Simulation summary

formula & system & theory & remark & initial-state O 1s core-level binding energy shift relative to the O average in the defect-free film [eV] & initial-state O 1s core-level shift (CLS) from the same atom's binding energy in the pristine structure [eV] \\
\hline
InGaZnO$_{4}$ in a low-density amorphous state at 5.24 g/cm³ & O atom (bonded to 2 Ga and 1 Zn; 3.63 Å from the defect) at an O vacancy (charge +2; the missing O was bonded to 1 In and 2 Zn; nearest metals Zn at 2.2 Å, In at 2.4 Å, Zn at 3.0 Å, Ga at 3.1 Å and Ga at 3.2 Å) & DFT-r2SCAN & not checked against measurements; a learned potential made the glass; without the cell's charged background, about 0.2 eV higher per unit of positive charge; with the core hole its sign may differ & 1.10 & 0.66 \\